Compound & Case & Theory & Remark & Highest occupied level of the slab's upper half (relative to vacuum) [eV] & Lowest unoccupied level of the slab's upper half (relative to vacuum) [eV] \\
\hline
4H-SiC(000$\bar{1}$):H (1 ML H on the top C layer) after substitution of 12.2 H nm⁻² by F & 0.98 nm^2 surface supercell & HSE06//r2SCAN+rVV10 & a rebuilt layer, which a real surface needn't reach; on the hexagonally stacked one of this polytype's two terraces; r2SCAN+rVV10 missed its lab check on level shifts & -7.85 & -5.51 \\